| Formula | Space group | Method | Volume [Å³ per atom] |
|---|---|---|---|
| Ba3Zr2O7 | I4/mmm | DFT-LDA | 15.5 |